| Crystal | Symmetry | Case | Functional | Result |
|---|---|---|---|---|
| Mg10ZnCdO12 | P-1, No. 2 | - | PBE | formation energy referenced to the C2/m phases of Mg5ZnO6 and Mg5CdO6 5.917 meV/atom |
| GeSi3(100) | C2/m, No. 12 | H-terminated 19.0 Å slab | HSE06@PBE | ionisation energy 4.94 eV |